Simulation summary

COOH on EtCp-precovered Ir(111) (1.9 EtCp/nm²), 1.61 nm² cell | RPBE//rev-vdW-DF2 (remark: the same calculation in rev-vdW-DF2 missed its lab check on clean surfaces; the clean surface's cell may differ in width) | change in adsorption energy relative to the clean surface (positive = weaker binding): 0.04 eV
near-interface O vacancy in polar-face SiO2/4H-SiC interface model 3, 1.9 Å into the amorphous SiO2 from interface 1, the Si face, (0001), of 4H-SiC against SiO2, total charge 0, reaction: Si-Si + H2 → Si-H + H-Si | HISS + transition-state theory with a kT/h prefactor (remark: one path at one site in one model; not checked against measurements) | log10 k_−1 (k_−1 in s⁻¹, reverse step, ZPE-corrected) at 125 °C: -22.9 | log10 k_−1 (k_−1 in s⁻¹, reverse step, ZPE-corrected) at 400 °C: -8.0
clean GaN(0001) with N adatoms, strained by −3.0% in its plane, reaction 2 N (adatoms) → N2(g) (desorption of a group V dimer) at two adatoms in neighbouring hollows (bare N and bare N), not counting the cost of moving one adatom there from the 2×2 pattern, 0.99 nm² cell | transition-state theory on HSE06-D3(BJ)//r2SCAN+rVV10 (remark: not checked against measurements; a spin crossing wasn't calculated; its electronic state is in doubt; the forward barrier counts from a state in which a bond has already changed) | log₁₀ of the first-order rate constant for crossing the barrier from an intermediate, in s⁻¹, at 700 °C: -2.7 | log₁₀ of the first-order rate constant for crossing the barrier from an intermediate, in s⁻¹, at 900 °C: 0.2 | log₁₀ of the first-order rate constant for crossing the barrier from an intermediate, in s⁻¹, at 1100 °C: 2.2
Si3Ge:Be (P-4m2, [Be] = 7.5×10²⁰ cm⁻³, 6.25% of Ge sites), ordered alloy, periodic array of neutral dopants, at the undoped r2SCAN lattice, no spin-orbit coupling | TASK on r2SCAN geometries (remark: the same calculation in HSE06 missed its lab check) | m_opt,c of the pristine host under rigid-band hole doping to the same carrier concentration: 0.344 m0 | m_opt,⊥c of the pristine host under rigid-band hole doping to the same carrier concentration: 0.343 m0
Pd_Si defect in the first atomic layer of Si-terminated t-WSi2(112) | rev-vdW-DF2 (remark: metastable, as the impurity lies lower away from the site) | h_Pd above the clean-surface top atomic plane: 0.26 Å | displacement Δr of Pd from its nominal lattice site: 0.28 Å | distance from the palladium atom to its nearest silicon neighbor: 2.52 Å | distance from the palladium atom to its nearest tungsten neighbor: 2.73 Å | atoms-in-molecules (AIM) charge of palladium: -0.39 e | greatest distance moved by a host atom: 0.15 Å
3C-SiC, substitutional iron impurity at the silicon site (Fe_Si), net spin 2 μB at charge +2 and 1 μB at charge +1 | HSE06 (remark: the spin is unsure; such values missed their lab check) | energy released on relaxing charge state +2 from the equilibrium geometry of charge state +1 to its own: 0.17 eV | Huang–Rhys factor in charge state +2, starting from the geometry of charge state +1: 2.2 | accepting-mode phonon energy ħΩ for charge state +2, along the +2/+1 configuration coordinate: 60 meV | energy released on relaxing charge state +1 from the equilibrium geometry of charge state +2 to its own: 0.18 eV | Huang–Rhys factor in charge state +1, starting from the geometry of charge state +2: 2.2 | accepting-mode phonon energy ħΩ for charge state +1, along the +2/+1 configuration coordinate: 62 meV
gas-phase abstraction by OH from the cobalt complex Co(tmeda)Cl2, yielding Co(CH3N(CH2)CH2CH2N(CH3)CH3)Cl2 and H2O, tmeda: tetramethylethylenediamine | r2SCAN-D4//ωB97X-D3(BJ) (remark: the same calculation in ωB97M-V missed its lab check on transition metals' reaction enthalpies; spin-contaminated) | enthalpy change from reactants to products at 298 K: -166.6 kJ mol⁻¹
P monomer on Au(100) | r2SCAN+rVV10 | d_min(adatom–Au) at the lowest-energy adsorption site: 2.43 Å | zad − z_top(clean) at the lowest-energy site: 1.22 Å | net Bader charge at the lowest-energy adsorption site: 0.11 e | Hirshfeld spin moment (absolute value) of the adsorbed atom at its global-minimum adsorption site: 0.00 Bohr magnetons
amorphous oxide with a metal composition of In:Ga:Zn = 3:1:1, O atom (bonded to 3 In and 1 Ga; 3.54 Å from the defect) at an O vacancy holding one H (charge +1; as H on metal; the missing O was bonded to 4 In; nearest metals In at 2.1 Å, In at 2.2 Å, In at 2.6 Å, In at 2.6 Å and In at 3.7 Å) | LAK on r2SCAN geometries (remark: such values missed their lab check; a learned potential made the glass) | ¹⁷O quadrupolar coupling constant C_Q: 2.43 MHz
atomic O adsorbed as a layer on the Al- and Ru-terminated (110) face of RuAl, 10.5 O atoms/nm² | BEEF-vdW on rescaled rev-vdW-DF2 geometries (remark: the same calculation in rev-vdW-DF2 missed its lab check on pure metals) | mean adsorption energy per O atom, O taken from gaseous H2O minus H2, negative if exothermic: -0.57 eV
an O vacancy near the interface of orthorhombic Hf0.5Zr0.5O2(100) on amorphous Al2O3, 2.3 Å into the amorphous Al2O3 from interface 1, total charge +1, reaction: H in the O vacancy → the vacancy + H on a nearby anion | r2SCAN (remark: one path at one site in one model; the products have a lower arrangement; not checked against measurements) | reverse barrier: 0.81 eV | reaction energy, ΔE: 2.62 eV
(101) surface of α-cristobalite SiO2 with 4.9 Q³ silanols/nm², gain peak (mostly the O-H stretch of weakly hydrogen-bonded OH bonded to Si; the higher in wavenumber of 2 such) in the infrared difference spectrum (after less before, reacting groups only, field normal to the surface, 20 cm-1 line width) of the step O-MoOCl3* + H2O → O-MoOCl2(OH)* + HCl (earlier: MoOCl4 binds at O-H and loses Cl as HCl), 1.6 nm² cell | r2SCAN+rVV10 (remark: such values missed their lab check in r2SCAN+rVV10; the product may have lower forms) | band position (harmonic approximation): 3704 1/cm